Compound, Symmetry, Theory, Result
Cs₂ZrIBr₅, "I4mm, tetragonal", DFT-HSE06, calculated smallest valence-to-conduction band separation at the same k-point 3.24 eV; calculated Eg^SOC 2.97 eV; calculated SOC-corrected minimum direct gap 2.97 eV
Li₂SiOS₂, "Cmc2₁, orthorhombic", DFT-HSE06, calculated smallest valence-to-conduction band separation at the same k-point 4.79 eV; calculated Eg^SOC 4.79 eV
K₂MgSi₃O₈, "P1, triclinic", DFT-HSE06, calculated smallest valence-to-conduction band separation at the same k-point 6.32 eV; calculated Eg^SOC 6.23 eV
LaZn₃As₃, "P6₃/m, hexagonal", DFT-HSE06, calculated smallest valence-to-conduction band separation at the same k-point 1.17 eV; calculated Eg^SOC 0.84 eV
InCl3, C2/m, DFT-HSE06, calculated smallest valence-to-conduction band separation at the same k-point 4.97 eV; calculated Eg^SOC 4.92 eV
In₃GaN₄, "Cm, monoclinic", GW (G0W0@r²SCAN), calculated smallest valence-to-conduction band separation at the same k-point 0.83 eV; quasiparticle weight at the valence band maximum 0.69; quasiparticle renormalization factor Z at the CBM 0.73; calculated Eg^SOC 0.83 eV; calculated SOC-corrected minimum direct gap 0.83 eV
C₁₈H₃₈FeN₁₄Ni, "P-1, triclinic", DFT-HSE06, calculated smallest valence-to-conduction band separation at the same k-point 5.35 eV
C₁₅H₈F₅NO₃, "P2₁, monoclinic", DFT-HSE06, calculated smallest valence-to-conduction band separation at the same k-point 4.46 eV; calculated Eg^SOC 4.42 eV